| formula | space group | method | shear modulus [GPa] | Young's modulus [GPa] |
|---|---|---|---|---|
| spinel Y2CdS4 | Fd-3m | r2SCAN+rVV10 | 23 | 63 |
| TeF₄ | P2₁2₁2₁ | r2SCAN | 8 | 19 |
| HfZr₂O | Pnna | r2SCAN+rVV10 | 80 | 202 |
| InSnSe3 | P-31m | r2SCAN+rVV10 | 12 | 32 |
| LaZnGa | P6₃/mmc | r2SCAN+rVV10 | 48 | 117 |
| Pr₃P₂ | R3̄m | r2SCAN+D4 | 31 | 77 |
| Nb₁₂Al₃C₈ | P6₃/mcm | r2SCAN | 143 | 351 |
| MnTi₁₆Sn₃O₄₀ | P1 | r2SCAN | 103 | 262 |
| YScO3 | Ibca | r2SCAN | 74 | 192 |
| Ti5Cu3 | P4/mmm | r2SCAN | 51 | 136 |
| TiSn₂ | Fddd | r2SCAN+rVV10 | 38 | 98 |
| Sr₁₆CuNi₁₅O₄₈ | P1̄ | r2SCAN+U | 34 | 93 |
| HfNb₂Mo | Immm | r2SCAN | 57 | 154 |
| Sr₃PbCl₈ | I4/mmm | r2SCAN | 14 | 38 |
| PtCdSi | P4/nmm | r2SCAN | 23 | 64 |
| Ag₅Se₃ | P1̄ | r2SCAN | 9 | 26 |
| ZrZnAl₂ | P4/mmm | r2SCAN | 86 | 205 |
| NaGdTiO₄ | Pbcm | r2SCAN+U+rVV10 | 54 | 140 |
| Ge₅TeSe₄ | Cm | r2SCAN+rVV10 | 25 | 61 |
| SrAg4In8 | I4/mmm | r2SCAN | 18 | 49 |
| BaYMg₁₇ | R3m | LDA | 25 | 61 |
| TaTeS | P2₁/m | r2SCAN+D4 | 19 | 48 |
| Sr₄Ca₁₁VO₁₆ | I4/mmm | r2SCAN | 75 | 184 |
| Cu₁₅Te₈ | P3m1 | r2SCAN+rVV10 | 27 | 71 |
| Co₃Ga₂ | P4/mmm | r2SCAN | 72 | 191 |
| RuZn₁₅Sn₁₆Sb₃₂ | P4̄ | PBEsol | 21 | 55 |
| Co₂InSn | Fm3̄m | r2SCAN | 61 | 159 |
| Th₃ScN | Pm3̄m | r2SCAN | 48 | 121 |
| Ba₇Mn₆O₁₉ | C2/m | r2SCAN | 60 | 154 |
| Mn₄Sb₃Te | P6̄m2 | r2SCAN | 28 | 71 |
| CsCl-type NdCd | - | r2SCAN | 20 | 54 |
| Ca₂Mg₇ | R3̄m | r2SCAN | 24 | 58 |